Calculated properties

r2SCAN on r2SCAN+rVV10 geometries gives a surface Al atom (bonded to 6 Al, and to N of the adsorbate; 0.5 Å above the adsorbate-free surface's top heavy atom) beside intact adsorbed SiH3(NMe2) on adsorbate-free Al (111) facet (surface coverage 0.91 nm⁻²) a Bader atomic charge q(Al) in the electronic ground state of 0.50 e and a Q<sub>Bader</sub> of Al (final state, incl. core-hole charge) of -0.65 e.
optB88-vdW//rev-vdW-DF2 gives CH<sub>3</sub>Br* → CH<sub>3</sub>* + Br* on the Sc/Si-terminated ScSi(010) surface (lattice constants c < a < b) (remark: not checked against measurements) a ΔE<sub>r</sub> (each adsorbed species calculated separately) of -2.67 eV.
rev-vdW-DF2 gives the loss of one O atom from adsorbed MoO<sub>2</sub>Br<sub>2</sub> to the Mo(321) surface, leaving MoOBr<sub>2</sub>* and O*, at a hydrogen precoverage of 10.8 atoms per nm² (1.11 nm² surface supercell) (remark: further bonds break past the saddle) a stretched Mo-O bond length in the TS geometry (bond breaking) of 2.60 Å, a ν<sub>imag</sub> of the transition state (magnitude, slab frozen) of 78 cm^-1, a net Bader charge of the adsorbate at the transition state of -2.29 e and a ZPE correction to the forward barrier of -0.02 eV.
optB88-vdW//rev-vdW-DF2 predicts that the decomposition of adsorbed C<sub>2</sub>H<sub>5</sub> to adsorbed C<sub>2</sub>H<sub>4</sub> and adsorbed H on silicon-terminated NiSi<sub>2</sub>(111) with 15.6 preadsorbed silicon atoms per square nanometer (1.15 nm² surface supercell) (remark: the same calculation in rev-vdW-DF2 missed its lab check on clean surfaces' barriers; the barrier may be too high, as the path starts above the reactants' lowest state; the surface itself rearranges) has a coverage-induced shift of the transition-state energy from its clean-surface value, both relative to the gas phase of 0.21 eV.
HSE06 gives the point defect Zn<sub>Si</sub> in 3C-SiC (3C polytype, charge +1, spin 3/2, about Td symmetry, nucleus: C with 4 Si at 1.88 to 1.89 Å, 6.02 Å from the atom with the most spin, mean of 12 alike) a principal ¹³C hyperfine coupling constant of smallest magnitude of 0.02 MHz, a principal ¹³C hyperfine coupling constant of intermediate magnitude of -0.05 MHz, a largest-magnitude principal value of the ¹³C hyperfine tensor of 1.28 MHz and a core contribution to A<sub>iso</sub>(¹³C) of -0.46 MHz.
r2SCAN on r2SCAN+rVV10 geometries predicts that a surface O atom (bonded to 3 Ti; accepting an H bond from N; 0.1 Å below the adsorbate-free surface's top heavy atom) beside reacted HfCp(NMe2)3 (turned into C11H24HfN3 (with H from the slab, with no bond to the surface)) on TiN(111), with a full layer of O in the places of the next N, and H on one O in three (coverage 0.62 per nm²) (remark: an idealized termination; other products may be lower; the hole is probably overscreened in this small cell) has a Q<sub>Bader</sub> of O (final state, incl. core-hole charge) of -0.81 e.
DD-PBE0 on HSE06 geometries gives the point defect Au<sub>Sn</sub> in rutile SnO<sub>2</sub> in P4<sub>2</sub>/mnm (charge -1, spin 1, about D2h symmetry, nucleus: O with 2 Sn at 2.02 Å and 1 Au at 2.13 Å, 2.13 Å from the atom with the most spin, mean of 2 alike) (remark: the ground state is unsure) an isotropic ¹⁷O HFCC of -59.8 MHz, an axial component of the ¹⁷O hyperfine tensor, (A∥ − A<sub>iso</sub>)/2 of -10.5 MHz, a ¹⁷O quadrupole coupling constant of 7.59 MHz and a spin density integrated over the atom's Voronoi cell of 0.127 electrons.
rev-vdW-DF2 predicts that Mo(NH<sub>3</sub>)P(PF<sub>3</sub>)<sub>4</sub>* dissociation to Mo(NH<sub>3</sub>)(PF<sub>3</sub>)<sub>4</sub>* and P* on the Mo/N termination of β-Mo<sub>2</sub>N(001) (remark: this method missed its lab check) has an intrinsic activation energy of the surface step, from the adsorbed reactant of 0.82 eV.